Computed values

## La2Mg6Ga3 (P-62m, no. 189)
DFT (r2SCAN) results
mean Bader charge (La): 1.36 e
mean Bader charge (Ga): -2.90 e

## YCu (Cmcm)
DFT (r2SCAN) results
mean Bader charge (Y): 1.49 e
mean Bader charge (Cu): -1.49 e